Computed values

Formula & Symmetry & Method & Electron effective mass [m_e] \\
\hline
HfGeSiO$_6$ & P2 & mBJ & 1.33 \\